Calculated properties

When ReAuP4 (space group C2/m) (no spin) is calculated with r²SCAN, the mean atomic volume is 17 Å³/atom. When trigonal GaKF3 (space group P-31m, no. 162) is calculated with r²SCAN, the mean atomic volume is 22 Å³/atom.